- HfZr3O8 [Amm2], -1.5% uniaxial strain along [001]: PET-MAD-S 1.6 (machine-learned potential) strain energy 2.312 meV per atom, uniaxial stress (+ tensile, − compressive) -4.544 GPa